Computed values

The (010) surface of Ca3Ga4Al2 (C2/m) (4.4 Å film) was studied in r2SCAN, where its average nearest-neighbor distance equals 2.733 Å, its slab thickness between the outermost nuclei equals 3.202 Å and its smallest interatomic separation equals 2.475 Å. Within HSE06, the (001) surface of CdSe (P42/mnm) (6.5 Å film) is found to have an average nearest-neighbor distance of 2.598 Å, a slab thickness between the outermost nuclei of 4.657 Å and a smallest interatomic separation of 2.584 Å. Within r2SCAN, a (101̄0)-oriented PtB surface (P3̄m1) (8.0 Å thick) is found to have an average nearest-neighbor distance of 2.019 Å, a slab thickness between the outermost nuclei of 5.978 Å and a smallest interatomic separation of 1.912 Å. Within HSE06+D3, a 2D slab of Sn₂TiS₆ (P3̄1m) (thickness 1 layer) is found to have an average nearest-neighbor distance of 2.478 Å, an out-of-plane distance between the outermost atoms of 2.859 Å and a cell parameter a of 6.218 Å. Within r2SCAN, a (1 0 0)-oriented ordered GaP₀.₈Sb₀.₂ surface (I4̄) (8.8 Å thick) is found to have an average nearest-neighbor distance of 2.382 Å, a slab thickness between the outermost nuclei of 8.648 Å and a smallest interatomic separation of 2.260 Å. The (100) surface of Nb2WSi2 (P4/mbm) (9.8 Å film) was studied in r2SCAN, where its average nearest-neighbor distance equals 2.517 Å, its slab thickness between the outermost nuclei equals 8.530 Å and its smallest interatomic separation equals 2.406 Å. a (0 1 0)-oriented ordered In₀.₈Ga₀.₂P₀.₈Sb₀.₂ surface (Imm2) (8.4 Å thick) was studied in PBEsol, where its average nearest-neighbor distance equals 2.505 Å, its slab thickness between the outermost nuclei equals 7.188 Å and its smallest interatomic separation equals 2.338 Å. Within HSE06, a (0 0 1)-oriented CrLa₂O₆ surface (C2/c) (12.0 Å thick) is found to have an average nearest-neighbor distance of 1.927 Å, a slab thickness between the outermost nuclei of 10.88 Å and a smallest interatomic separation of 1.611 Å. a (0 0 1)-oriented Zn₂Ag₂Au₃ surface (C2/m) (6.3 Å thick) was studied in r2SCAN, where its average nearest-neighbor distance equals 2.637 Å, its slab thickness between the outermost nuclei equals 5.107 Å and its smallest interatomic separation equals 2.600 Å. a (112̄0)-oriented AgBa₂Si surface (R3m) (9.1 Å thick) was studied in r2SCAN, where its average nearest-neighbor distance equals 2.908 Å, its slab thickness between the outermost nuclei equals 6.960 Å and its smallest interatomic separation equals 2.526 Å. Within r2SCAN, a (0 0 1)-oriented GaRu₂V₂ surface (Cmcm) (8.3 Å thick) is found to have an average nearest-neighbor distance of 2.500 Å, a slab thickness between the outermost nuclei of 6.310 Å and a smallest interatomic separation of 2.446 Å. Within r2SCAN, a (1 0 0)-oriented ordered Ta₀.₁₂₅Nb₀.₈₇₅ surface (I4/mmm) (9.2 Å thick) is found to have an average nearest-neighbor distance of 2.753 Å, a slab thickness between the outermost nuclei of 6.832 Å and a smallest interatomic separation of 2.728 Å.